Task: estimate the PBE result for neutral antisite aluminum on the indium sublattice (Al(In)) (site 2 of 3) in ordered In1.5Al0.5O3 [R3] (40-atom cell, from the pure elements).
Answer: formation energy -2.91 eV

Q: What does r2SCAN give for a neutral oxygen vacancy defect (Vac(O)) (next to 4 Mg and 2 Zn) in ordered Mg0.8Zn0.2O [C2/m] (30-atom cell, from the pure elements)?
A: The formation energy is 6.11 eV.

Q: What does SevenNet-l3i5 (machine-learned potential) give for C1 Ge7 [Cm]?
A: The volume is 20.6 Å³ per atom.

Task: estimate the LDA (VWN) result for 2H-TaS2.
Answer: density of states within about 0.2 eV of the Fermi level 0.755 states/eV per atom

Q: What does LAK give for Co1 Ge2 Ni3 Si2 [Pm]?
A: The density of states within about 0.4 eV of the Fermi level is 0.312 states/eV per atom.

Task: estimate the PET-MAD-S 1.6 (machine-learned potential) result for F8 Pb3 Sn1 [Pm-3m].
Answer: shear modulus (Hill average) 23.64 GPa, Young's modulus (Hill average) 64.17 GPa, highest zone-centre vibration of the computed cell 320.0 cm⁻¹, Poisson's ratio (Hill average) 0.357, longitudinal speed of sound in a polycrystal 3.840 km/s and transverse speed of sound in a polycrystal 1.809 km/s

Q: What does PBE+D3(BJ) give for substitutional germanium on the boron site (Ge(B)) in B1 Mg1 Na1 O3 [C2/c] (25% Ge)?
A: The net spin moment of the cell is 1 μB and the largest spin moment on one atom is 0.532 μB.

Q: What does WC give for a (010)-oriented surface of löllingite (FeAs2) (18.0 Å film)?
A: The work function is 4.99 eV.

Task: estimate the SevenNet-0 (machine-learned potential) result for ZrTi3O8 [I-42m] (remark: doubtful: the cell and its end members may not have kept one structure).
Answer: energy of mixing from ZrO2 and TiO2 in the P42/nmc structure -1.653 meV/atom

Q: What does optB88-vdW give for the (11-20) surface of CdSnSb2 [P3m1] (9.2 Å film)?
A: The surface energy is 0.38 J/m².

Q: What does r2SCAN give for the Au1 In2(111) surface [Fm-3m] (11.3 Å film)?
A: The work function is 4.17 eV.

Task: estimate the PBEsol result for TiMoC [I-4m2].
Answer: volume 12.6 Å³ per atom

Q: What does LDA give for neutral antisite selenium on the tellurium sublattice (Se(Te)) (site 2 of 3) in Mo1 Se1 Te3 W1 [P3m1] (24-atom cell, from the pure elements) (remark: doubtful: it includes the strain energy of another functional's geometry)?
A: The formation energy is -0.50 eV.

Q: What does LDA give for ordered Hf0.6Zr0.4C [R-3m] (remark: doubtful: it includes the strain energy of another functional's geometry)?
A: The formation energy is -0.97 eV per atom.

Measurements on GaN (P63mc) find an ionisation energy of 7.5 eV (p-type; sum of electron affinity and band gap).
Q: What does PBE0@PBE give for the (110) surface of zinc-blende GaN [F-43m] (8.0 Å film)?
A: The ionization potential is 7.01 eV.

Q: What does PBE give for the (11-20) surface of ZrSiC2 [P3m1] (6.6 Å film) (remark: doubtful: it includes the strain energy of another functional's geometry)?
A: The surface energy is 1.28 J/m².

Q: What does r²SCAN+rVV10 give for a sheet of ReAg2Cl6 [R-3] (2 layers)?
A: The calculated band gap is 1.49 eV.

Q: What does PBE give for the Cu6 P5 Sr2(101) surface [I4/mmm] (8.1 Å film) (remark: doubtful)?
A: The density of states within about 0.2 eV of the Fermi level is 0.266 states/eV per atom.

Task: estimate the vdW-DF-cx result for a two-dimensional structure of Mo1 Re1 S4 [Cm] (2 layers).
Answer: work function 4.47 eV

Q: What does PET-OMat-S (machine-learned potential) give for neutral antisite antimony on the aluminum sublattice (Sb(Al)) in Al2 In1 Sb3 [I-4m2] (30-atom cell, from the pure elements)?
A: The formation energy is 1.37 eV.

Task: estimate the HSE06 result for a two-dimensional structure of As2 Se3 [P2_1/c] (2 layers).
Answer: ionization potential 5.58 eV

Q: What does PBE give for substitutional indium on the molybdenum site (In(Mo)) (site 2 of 2) in Mo1 N3 W2 [P3m1] (1 in 8)?
A: The density of states within about 0.4 eV of the Fermi level is 0.639 states/eV per atom.

Experimentally, Ga2O3 (C2/m) has a formation enthalpy of -1089.8 kJ/mol, or -2.259 eV/atom (298 K).
Task: estimate the PBEsol result for monoclinic Ga2O3.
Answer: formation energy -1.97 eV per atom

Experimentally, bulk Au (Fm-3m) has a band gap of 0 eV (a metal, no gap).
Q: What does PBEsol give for the fcc Au(001) surface (10.2 Å film)?
A: The calculated band gap is 0.00 eV.